formula, symmetry, case, functional, calculated band gap [eV]
MgSO4, I41/amd, -, LAK, 6.82
Ge2NiY (001) surface, Cmcm, 8.3 Å slab, HSE03, 0.00